Calculated properties

We ran MS-PBEl on Pt4P3N5 (R3) and found that its energy of mixing ΔE_mix (reference states: PtN₂ and PtP₂, both in space group Pa3̄) is 8.732 meV/atom.
When Pt2P3N (P21) is calculated with optB86b-vdW (remark: doubtful: it includes the strain energy of another functional's geometry), the energy of mixing ΔE_mix (reference states: PtN₂ and PtP₂, both in space group Pa3̄) is 70.97 meV/atom.